Simulation summary

According to r2SCAN meta-GGA, an isolated Si solute atom in Ta₅NbC₄ (C2/m) has an enthalpy of dissolution per Si atom of 2.73 eV, an enthalpy of solution of Si at saturation of 3.71 eV and a Si-induced volume change per dopant atom of -0.9 Å3.
According to r2SCAN meta-GGA, an isolated Si solute atom in TiTa₂C₃ (Immm) has an enthalpy of dissolution per Si atom of 2.17 eV, an enthalpy of solution of Si at saturation of 2.77 eV and a Si-induced volume change per dopant atom of -2.2 Å3.
At the r2SCAN meta-GGA level, a dilute Si solute in Ru7B3 (P63mc) shows an enthalpy of dissolution per Si atom of -0.53 eV, an enthalpy of solution of Si at saturation of 0.79 eV and a Si-induced volume change per dopant atom of -1.8 Å3.
According to r2SCAN meta-GGA, an isolated Si solute atom in TiNbC₂ (R-3m) has an enthalpy of dissolution per Si atom of 2.52 eV, an enthalpy of solution of Si at saturation of 3.12 eV and a Si-induced volume change per dopant atom of -4.4 Å3.
According to r2SCAN meta-GGA, an isolated Si solute atom in niobium subcarbide (P-3m1) has an enthalpy of dissolution per Si atom of 1.52 eV, an enthalpy of solution of Si at saturation of 3.49 eV and a Si-induced volume change per dopant atom of 10.2 Å3.
According to r2SCAN meta-GGA, an isolated Si solute atom in FeCo (Fd-3m) has an enthalpy of dissolution per Si atom of -0.86 eV, an enthalpy of solution of Si at saturation of 0.29 eV and a Si-induced volume change per dopant atom of -1.2 Å3.
According to r2SCAN meta-GGA, an isolated Si solute atom in epsilon-tungsten semicarbide has an enthalpy of dissolution per Si atom of 1.95 eV, an enthalpy of solution of Si at saturation of 2.43 eV and a Si-induced volume change per dopant atom of -2.6 Å3.
According to r2SCAN meta-GGA, a dilute Si solute in β-WB (Cmcm) has an enthalpy of dissolution per Si atom of 1.62 eV, an enthalpy of solution of Si at saturation of 2.07 eV and a Si-induced volume change per dopant atom of 7.6 Å3.
According to r2SCAN meta-GGA, an isolated Si solute atom in Ta₅B₆ (Cmmm) has an enthalpy of dissolution per Si atom of 1.49 eV, an enthalpy of solution of Si at saturation of 1.54 eV and a Si-induced volume change per dopant atom of 7.7 Å3.